First-principles data

amorphous InGaZnO4, Ga atom (bonded to 4 O; 2.89 Å from the defect) at an O vacancy (charge 0; the missing O was bonded to 3 In and 1 Ga; nearest metals In at 1.9 Å, In at 2.0 Å, In at 2.5 Å, Ga at 2.5 Å and Ga at 2.9 Å)
functional: r²SCAN
remark: not checked against measurements; a learned potential made the glass; with the core hole its sign may differ
initial-state Ga 1s binding-energy shift (relative to its element's mean in the defect-free film): 0.55 eV
initial-state Ga 1s binding-energy shift (relative to the same atom without the defect): 0.07 eV